cubic O3Y2 (Ia-3), Sn on the Y site (site 1 of 2), site fraction 1/16 by r2SCAN+D3(BJ) → net spin magnetic moment per cell 1 Bohr magnetons, largest local magnetic moment (spin contribution) 0.236 Bohr magnetons
monoclinic Ca2CrO6Ta (C2/m), neutral Ca vacancy, 40 atoms/cell by r²SCAN (remark: not the ground state) → net spin magnetic moment per cell 10 Bohr magnetons, largest local magnetic moment (spin contribution) 2.235 Bohr magnetons
Sc2SiO5 (I41/amd), neutral O vacancy (4-fold site), 32-atom cell by PBEsol (remark: doubtful: the moment doesn't fit the electron count, so bands are partly filled on this k-mesh) → net spin magnetic moment per cell 1.332 Bohr magnetons, largest local magnetic moment (spin contribution) 0.119 Bohr magnetons
rock-salt SnSe (Fm-3m), Re substituting for Sn, 1 in 16 by r²SCAN (remark: doubtful: the moment doesn't fit the electron count, so bands are partly filled on this k-mesh) → net spin magnetic moment per cell 1.716 Bohr magnetons, largest local magnetic moment (spin contribution) 1.384 Bohr magnetons